DFT results

When K3NBr6 [C2/m, no. 12] is calculated with HSE06 hybrid DFT, the calculated band gap is 3.00 eV. When PtNa2H4 [P4/mmm, no. 123] is calculated with HSE06 hybrid DFT, the calculated band gap is 0.68 eV. We ran r2SCAN meta-GGA on Sn3Co2Cs2O10 [C2/m, no. 12] and found that its calculated band gap is 1.39 eV. When CuSrP [P63/mmc, no. 194] is calculated with HSE06 hybrid DFT, the calculated band gap is 0.58 eV. We ran DD-r2SCANH on NaKO [P4/nmm, no. 129] and found that its calculated band gap is 5.67 eV. When anatase-type zirconia is calculated with HSE06 hybrid DFT, the calculated band gap is 5.55 eV. Measurements on ZrO2 (phase not stated) find a band gap of 5.8 eV. We ran HSE06 hybrid DFT on Tl2VOF5 [Imm2] and found that its calculated band gap is 3.04 eV. When tetragonal barium cyanamide is calculated with HSE06 hybrid DFT, the calculated band gap is 3.86 eV. We ran r2SCAN meta-GGA on U3SbO4 [P4/mmm, no. 123] and found that its calculated band gap is 0.00 eV. We ran r2SCAN meta-GGA on TiSi5O12 [I-4m2] and found that its calculated band gap is 5.22 eV. We ran G0W0 with spin-orbit coupling on TaLiRb2O4 [I-4, no. 82] and found that its calculated band gap is 6.78 eV. When Zn3Cs2S4 [C2/c, no. 15] is calculated with HSE06 hybrid DFT, the calculated band gap is 3.24 eV. We ran r2SCAN meta-GGA on RuVP [Pnma, no. 62] and found that its calculated band gap is 0.00 eV. When ZrZnLu2O6 [Cmc21, no. 36] is calculated with HSE06 hybrid DFT, the calculated band gap is 5.28 eV. We ran optB86b-vdW on Bi4TeSe5 [Pm, no. 6] and found that its calculated band gap is 0.19 eV. When NaBa2NbO6 [Imm2, no. 44] is calculated with HSE06 hybrid DFT, the calculated band gap is 4.66 eV.